Simulation summary

An In atom (bonded to 6 O at 2.08 to 2.27 Å) in amorphous InGaZnO4 (cooled at 3 K/ps) (defect-free, quenched sample 7) was studied in HSE06 on r2SCAN geometries (remark: such values missed their lab check, which had only other elements; a learned potential made the glass; the sign means little, as η is near 1), where its C_Q(¹¹⁵In) equals -184 MHz.